* GeSc<sub>2</sub>Se<sub>4</sub>, isolated sheet: DFT-HSE06 calculated E<sub>gap</sub> 0.5 eV
* Ge<sub>2</sub>Pt<sub>7</sub>Si<sub>2</sub> (P3m1, no. 156): r²SCAN+rVV10 (remark: doubtful: it includes the strain energy of another functional's geometry) formation energy -0.4 eV atom⁻¹
* Mo5Ni2 (C2/m): DFT-HSE06 (remark: doubtful: it includes the strain energy of another functional's geometry) formation energy 0.3 eV atom⁻¹
* C<sub>6</sub>H<sub>10</sub>S<sub>2</sub> (P2<sub>1</sub>/c, no. 14), +1.5% biaxial strain in the (001) plane: DFT (LDA) reciprocal of the direction-averaged inverse hole effective mass 1.562 m_0
* O<sub>6</sub>PbSrTe (P312, no. 149): GW (G0W0@LDA) calculated E<sub>g</sub> (direct) 3.680 eV
* La2MnZnAs2S2 (P-4m2), +0.5% biaxial strain in the (100) plane: MACE-MPA-0 (machine-learned potential) mean atomic volume 23 Å^3/atom
* AlAsIn<sub>2</sub>P<sub>2</sub> (I4/mmm, no. 139): PET-OMAD-S (machine-learned potential) elastic modulus C<sub>44</sub> 25.43 GPa, VRH Poisson's ratio 0.298, polycrystalline longitudinal sound velocity 4.865 km s⁻¹, polycrystalline shear wave velocity 2.609 km s⁻¹, Debye temperature from elastic constants 322.0 K
* Au<sub>4</sub>Sc<sub>3</sub> (I4/mmm, no. 139): MACE-MPA-0 (machine-learned potential) G<sub>Hill</sub> 41.69 GPa, E<sub>Hill</sub> 108.9 GPa, elastic modulus C<sub>11</sub> 122.5 GPa, elastic modulus C<sub>12</sub> 80.02 GPa, elastic modulus C<sub>13</sub> 68.41 GPa, elastic modulus C<sub>33</sub> 167.8 GPa